First-principles data

At the r2SCAN+rVV10 level, monoclinic Ca$_6$AsN$_2$I$_3$ [C2/m, no. 12] shows a Ca–N nearest-neighbor distance of 2.51 Å, a Ca–As nearest-neighbor distance of 2.84 Å and a Ca–I nearest-neighbor distance of 3.15 Å.

At the r2SCAN+rVV10 level, orthorhombic CdGdFrSe$_3$ [Cmcm, no. 63] shows a Cd–Se nearest-neighbor distance of 2.60 Å, a Gd–Se nearest-neighbor distance of 2.92 Å and a Fr–Se nearest-neighbor distance of 3.67 Å.

At the r2SCAN meta-GGA level, trigonal Cu$_3$NiBa$_2$Si$_2$ [P3m1, no. 156] shows a Ni–Si nearest-neighbor distance of 2.39 Å, a Cu–Si nearest-neighbor distance of 2.40 Å, a Ba–Ni nearest-neighbor distance of 3.08 Å and a Ba–Cu nearest-neighbor distance of 3.11 Å.

According to r2SCAN meta-GGA, monoclinic SnThLi$_2$S$_4$ [P2/m, no. 10] has a Li–S nearest-neighbor distance of 2.74 Å, a Th–S nearest-neighbor distance of 2.75 Å and a Sn–S nearest-neighbor distance of 2.87 Å.

According to r2SCAN meta-GGA, tetragonal Al$_{16}$Fe$_3$Zr$_4$ [P4/mmm, no. 123] has a Fe–Al nearest-neighbor distance of 2.29 Å, a NN Al–Al separation of 2.57 Å and a Zr–Al nearest-neighbor distance of 2.93 Å.

At the r2SCAN meta-GGA level, cubic Y$_4$AsSe$_3$ [Pm-3m, no. 221] shows an Y–As nearest-neighbor distance of 2.89 Å and an Y–Se nearest-neighbor distance of 2.89 Å.

At the r2SCAN meta-GGA level, tetragonal PdRhCaP$_2$ [I-4m2, no. 119] shows a NN P–P separation of 2.17 Å, a Pd–P nearest-neighbor distance of 2.44 Å, a Rh–P nearest-neighbor distance of 2.44 Å and a Ca–P nearest-neighbor distance of 3.07 Å.

At the r2SCAN meta-GGA level, orthorhombic Pa$_5$CN$_4$ [Immm, no. 71] shows a Pa–N nearest-neighbor distance of 2.46 Å and a Pa–C nearest-neighbor distance of 2.48 Å.

At the r2SCAN meta-GGA level, trigonal Hf$_2$Sc$_7$ [P-31m, no. 162] shows a Sc–Hf nearest-neighbor distance of 3.19 Å and a NN Sc–Sc separation of 3.20 Å.

At the r2SCAN meta-GGA level, orthorhombic InRbH$_2$ [Cmcm, no. 63] shows an In–H nearest-neighbor distance of 1.83 Å and a Rb–H nearest-neighbor distance of 2.96 Å.

According to r2SCAN+U+rVV10, TlMnBr4 [P-1] has a Mn–Br nearest-neighbor distance of 2.48 Å and a Tl–Br nearest-neighbor distance of 3.26 Å.

According to r2SCAN meta-GGA, orthorhombic PtSc$_4$GeO [Cmcm, no. 63] has a Sc–O nearest-neighbor distance of 2.12 Å, a Sc–Pt nearest-neighbor distance of 2.56 Å and a Sc–Ge nearest-neighbor distance of 2.72 Å.

According to r2SCAN meta-GGA, Ca2MgZn4Ga3 [P-4m2] has a Zn–Ga nearest-neighbor distance of 2.46 Å, a Mg–Zn nearest-neighbor distance of 2.64 Å and a Ca–Ga nearest-neighbor distance of 3.20 Å.

According to r2SCAN meta-GGA, double perovskite IrMgEu$_2$O$_6$ has an Ir–O nearest-neighbor distance of 1.97 Å, a Mg–O nearest-neighbor distance of 2.03 Å and a Eu–O nearest-neighbor distance of 2.35 Å.

According to r2SCAN meta-GGA, orthorhombic Ir$_2$Mg$_2$B [Cmmm, no. 65] has an Ir–B nearest-neighbor distance of 2.05 Å and a Mg–B nearest-neighbor distance of 2.39 Å.

According to r2SCAN meta-GGA, Ca3PdZn3 [C2/m] has a NN Zn–Zn separation of 2.53 Å, a Pd–Zn nearest-neighbor distance of 2.56 Å and a Ca–Zn nearest-neighbor distance of 3.05 Å.